SevenNet-0 (machine-learned potential) run on Ge4 Mo1 Ti1 [Cmmm] finished: enthalpy of formation = -0.28 eV/atom
PET-MAD-S 1.6 (machine-learned potential) run on BaY3 [P4/mmm] finished: enthalpy of formation = 0.15 eV/atom
DFT-r2SCAN run on Ag2ZnSiSeS3 [P1] finished: theoretical density = 4.667 g/cm³, ⟨d_NN⟩ = 2.285 Å, a = 5.722 Å, b-axis lattice constant = 5.828 Å, lattice constant c = 6.552 Å, mean nearest-neighbour (NN) distance of selenium for a coordination number of 4 = 2.517 Å
MS-PBEl run on ordered Ba0.5Ca0.5N2 [C2], -1% equibiaxial strain in (001) finished: volume per atom = 15.9 A^3/atom